Simulation summary

Q: What does DFT (PBEsol) give for LuCdIn2 (P4/mmm)?
A: The intrinsic resistivity at 300 K is 9.9 uOhm cm.

Q: What does DFT (PBEsol) give for PdPtSn2 (P-3m1)?
A: The intrinsic resistivity at 300 K is 8.6 uOhm cm.

Q: What does DFT (PBEsol) give for LiYSbAs (P4/nmm)?
A: The intrinsic resistivity at 300 K is 18.2 uOhm cm.

Q: What does DFT (r2SCAN) give for Li4H (R-3m)?
A: The intrinsic resistivity at 300 K is 13.2 uOhm cm.

Task: estimate the DFT (r2SCAN) result for Ni5Be3H (P4/mmm).
Answer: intrinsic resistivity at 300 K 7.1 uOhm cm

Q: What does DFT (r2SCAN) give for CuZn3 (P63/mmc)?
A: The intrinsic resistivity at 300 K is 3.7 uOhm cm.

Q: What does DFT (r2SCAN) give for Ca4Rh3H12 (Im-3m)?
A: The intrinsic resistivity at 300 K is 3.8 uOhm cm.

Task: estimate the DFT (PBEsol) result for PdAg2 (I4/mmm).
Answer: intrinsic resistivity at 300 K 2.1 uOhm cm

Task: estimate the DFT (PBEsol) result for BaIr2Al9 (P6/mmm).
Answer: intrinsic resistivity at 300 K 22.8 uOhm cm

In experiments on TiAl3 (I4/mmm), the resistivity is 20 μΩ cm (film, approximate value).
Task: estimate the DFT (PBEsol) result for D022 TiAl3 (I4/mmm).
Answer: intrinsic resistivity at 300 K 9.9 uOhm cm

Task: estimate the DFT (PBEsol) result for MgAg4 (I4/m).
Answer: intrinsic resistivity at 300 K 2.8 uOhm cm

Q: What does DFT (PBEsol) give for Ac2Ni2I (R-3m)?
A: The intrinsic resistivity at 300 K is 62.3 uOhm cm.